CrPO4 [C2/m] (ion: Cu, by: interstitial, directions: 1) was studied in r²SCAN (on a learned potential's structures, which DFT didn't relax again where its forces were small, with any size correction from that potential's own relaxations), where its migration energy E_m of Cu_i along the easiest route equals 1.25 eV.